Calculations on an Bi atom occupying an Ru site in amorphous Ru70Ta30 (averaged over the different sites) with DFT (r2SCAN) (remark: not checked against measurements; a learned potential made the glass; only 1 site gave a value; sites were chosen for an easy hop of the host's atom) yield a binding energy to a neighbouring Ru vacancy (positive if they attract) of 0.80 eV and a barrier to hop into a neighbouring Ru vacancy of 0.40 eV.